crystal; system; functional; remark; result
amorphous In-Zn-O with In:Zn = 1:1; O atom (bonded to 2 In and 1 Zn at 1.92 to 2.11 Å), defect-free, quenched sample 5; HSE06 on r2SCAN geometries; "such values missed their lab check; a learned potential made the glass"; NQCC C_Q for ¹⁷O 3.49 MHz
tetragonal (P42/nmc) ZrO2 with N on 3.12% of the anion sites and compensating vacancies on 1.56% of the O sites; clamped to the polar phase's (111) plane at 0% biaxial strain, in its own lowest orientation, Zr32O61N2 cell; LDA; the same calculation in r2SCAN+rVV10 missed its lab check; energy difference from the polar Pca2_1 film, E − E_film(Pca2_1) -3.9 meV per formula unit
otherwise clean GaAs(111)A-2x2; "reaction AsH2C(CH3)3(g) + Cl* → AsHC(CH3)3* + HCl(g) (exchange with a surface group; the molecule's H atom bonds to the surface group's Cl atom, and the rest of the molecule stays on the surface) at a surface Ga atom, a neighbouring As bears H, 1.66 nm² cell"; transition-state theory on ωB97M-V//r2SCAN+rVV10; "not checked against measurements; the barrier may be largely the molecule's release from another site; the products lie above the transition state"; "lg(k/s⁻¹), adsorbed state → TS, at 400 °C -0.2; lg(k/s⁻¹), adsorbed state → TS, at 550 °C 2.2; lg(k/s⁻¹), adsorbed state → TS, at 700 °C 3.9"
hydroxylated α-cristobalite SiO2(101) (single silanols, 4.9 OH/nm²); "band of the Zr-O stretch of OH bonded to Hf and Zr (mixed with the Hf-O stretch of O bonded to Hf and Zr; one mode per cell) at the reacting site after the step Zr-O-H* + Hf(NMe2)4 → Zr-O-Hf(NMe2)3* + HNMe2 (earlier: ZrCl4 binds at O-H and loses Cl as HCl, then H2O replaces the grafted group's Cl with OH, releasing HCl (three times)), 1.6 nm² cell"; r2SCAN+rVV10; the product may have lower forms; "mean length of the bonds involved in the stretch 2.060 Å; Cartesian interatomic force constant along the bond 11.6 eV/Å²"